First-principles data

Compound, Space group, Theory, Remark, Highest phonon wavenumber at q = 0 (without LO–TO splitting) [cm⁻¹]
TiIrCoNi, Pmmm, GGA-PBEsol, without LO-TO splitting, 266